DFT results

Crystal & Space group & System & Functional & Remark & Result \\
\hline
KAu3Sn3 & Pmmn & (010) surface, 11.5 Å film & r2SCAN+SOC & - & density of electronic states g(E) within roughly 0.2 eV on either side of the Fermi level 0.341 states/eV per atom \\
trigonal PtPdTe$_{3}$Se & P3m1, No. 156 & 2D sheet, 3 layers & rVV10 & - & density of electronic states g(E) within roughly 0.2 eV on either side of the Fermi level 0.485 states/eV per atom \\
tetragonal Nb$_{2}$Ru$_{3}$In & P4/mmm, No. 123 & (110) face, 4.5 Å film & HISS & - & density of electronic states g(E) within roughly 0.2 eV on either side of the Fermi level 0.633 states/eV per atom \\
V3CoNi2 & P4/mmm & - & r²SCAN & - & density of electronic states g(E) within roughly 0.2 eV on either side of the Fermi level 0.882 states/eV per atom \\
orthorhombic Zr$_{2}$Co$_{2}$Al & Immm, No. 71 & - & LDA & - & density of electronic states g(E) within roughly 0.2 eV on either side of the Fermi level 0.957 states/eV per atom \\
RhCu4Al5 & P4/m & (110) surface, 4.6 Å film & HSE06 & - & density of electronic states g(E) within roughly 0.2 eV on either side of the Fermi level 0.377 states/eV per atom \\
orthorhombic Mg$_{8}$AuAl$_{2}$ & Immm, No. 71 & (001) face, 21.4 Å film & r2SCAN+rVV10 & - & density of electronic states g(E) within roughly 0.2 eV on either side of the Fermi level 0.362 states/eV per atom \\
ScPt2Zn & I-4m2 & (100) surface, 3.8 Å film & LDA & - & density of electronic states g(E) within roughly 0.2 eV on either side of the Fermi level 0.513 states/eV per atom \\
tetragonal Np$_{2}$Pd$_{2}$In & P4/mbm, No. 127 & - & MGGAC & not the ground state & density of electronic states g(E) within roughly 0.2 eV on either side of the Fermi level 1.229 states/eV per atom; spin polarization P close to the Fermi level 57.97 %; largest single-site spin moment (m$_{max}$) 3.624 Bohr magnetons \\
rhombohedral Ba$_{2}$ZnAl & R3m, No. 160 & - & r2SCAN+SOC & - & density of electronic states g(E) within roughly 0.2 eV on either side of the Fermi level 1.035 states/eV per atom; mean magnitude of the group velocity on the Fermi surface 2.467 10⁵ m/s \\
tetragonal Ti$_{4}$Ag$_{3}$ & I4/mmm, No. 139 & - & PBEsol & - & density of electronic states g(E) within roughly 0.2 eV on either side of the Fermi level 0.627 states/eV per atom; polycrystalline shear modulus in the Voigt-Reuss-Hill approximation 48.34 GPa; Hill Young's modulus E$_{H}$ 128.2 GPa; elastic constant C$_{11}$ 217.9 GPa; elastic constant C$_{12}$ 43.09 GPa; elastic constant C$_{13}$ 106.6 GPa \\
Sr$_{2}$Sb$_{2}$Te & - & (101) surface slab, about 12 Å thick (on the ordered crystal's own axes), with Nb for the outermost Sb & r²SCAN & - & density of electronic states g(E) within roughly 0.2 eV on either side of the Fermi level 0.884 states/eV per atom \\
cubic TiFe$_{2}$Ga & Fm-3m, No. 225 & (110) face, 4.1 Å film & LDA & - & density of electronic states g(E) within roughly 0.2 eV on either side of the Fermi level 1.114 states/eV per atom; largest single-site spin moment (m$_{max}$) 1.249 Bohr magnetons \\
hexagonal Hf$_{2}$Co$_{3}$Al & P6$_{3}$/mmc, No. 194 & (10-10) face, 13.0 Å film & HSE06 & doubtful: the cells may be in different spin or electronic states, so their differences needn't come from the stated change & density of electronic states g(E) within roughly 0.2 eV on either side of the Fermi level 0.578 states/eV per atom \\
cubic WRh$_{3}$ & Pm-3m, No. 221 & - & r²SCAN & - & density of electronic states g(E) within roughly 0.2 eV on either side of the Fermi level 0.680 states/eV per atom; mean magnitude of the group velocity on the Fermi surface 4.067 10⁵ m/s \\
Au5Al & - & (10-10) film, about 13 Å thick ({11-20} on the underlying hexagonal axes), with Hg for the outermost Au & BLYP & - & density of electronic states g(E) within roughly 0.2 eV on either side of the Fermi level 0.328 states/eV per atom \\